Calculations on the reaction O-H* + MoO2Cl2 → O-MoO2Cl* + HCl at a full inhibitor layer of trimethoxy(propyl)silane (bound by Si(nPr)(OMe)3 + H* → SiC5H13O2* + CH4O; 2.0 per nm²), less one molecule per cell, on a-TiO2 (4.1 OH/nm²) (1.46 nm² cell) with HSE06-D3(BJ)//r²SCAN+rVV10 (remark: not checked against measurements; one patch of a glass that a learned potential made) yield a transition-state level, with the zero of energy at the separated reactants of -0.36 eV, an E_a from the adsorbed state of 1.11 eV, a transition-state energy difference between the inhibited and uninhibited surfaces (inhibited − uninhibited, each at its best site) of 0.70 eV, a reaction energy to the adsorbed products, relative to the separated reactants of -0.81 eV and an energy of the separated products relative to the separated reactants of -0.32 eV.